First-principles data

* adsorbate-free Pt(111), surface Pt atom (bonded to 9 Pt, and to C and Ni of the adsorbate; 0.2 Å above the adsorbate-free surface's top heavy atom; one of 2 alike) beside the adsorbed product of the step Ni(CO)4 → Ni(CO)3* + CO*, coverage 0.94 per nm²: r2SCAN+rVV10 (remark: the program warned about the relaxation's electronic state; the product may have lower forms) shortest bond length Pt-Pt 2.74 Å, longest bond length Pt-Pt 2.94 Å, bond length Pt-C (to the adsorbate) 1.96 Å, bond length Pt-Ni (to the adsorbate) 2.55 Å